DFT results

When Ta₂WGe₆ in #21 is calculated with DFT (PBE), the mean atomic volume is 16.1 Å^3/atom.